Calculated properties

TiSn2As4 (P3m1) was studied in r2SCAN+rVV10, where its net magnetic moment equals 0.00 μB/atom. AlC<sub>2</sub>Cr<sub>2</sub>Ti (P6<sub>3</sub>/mmc, No. 194) was studied in r2SCAN, where its net magnetic moment equals 0.00 μB/atom. F<sub>7</sub>GeY (Pmmn, No. 59) was studied in r2SCAN+rVV10, where its net magnetic moment equals 0.00 μB/atom. Fe<sub>7</sub>Ge (C2/m, No. 12) was studied in r2SCAN+rVV10, where its net magnetic moment equals 2.24 μB/atom.